formula, method, remark, insulator density [g/cm³], optical permittivity of the dielectric
a-Ca0.9Mg0.1O on a 4H-SiC substrate, r²SCAN, a learned potential made the glass, 2.932, 3.296
a-Ti0.9Y0.1O1.95 on a 4H-SiC substrate, r²SCAN, a learned potential made the glass, 3.487, 4.427
a-Al0.8Er0.2O1.5 on a silicon substrate, r²SCAN, a learned potential made the glass; this method failed its lab check, 4.313, 2.882
a-Al0.6Sc0.4O1.29N0.14 on a 1L tungsten disulfide substrate, r²SCAN, a learned potential made the glass; this method failed its lab check, 3.265, 3.489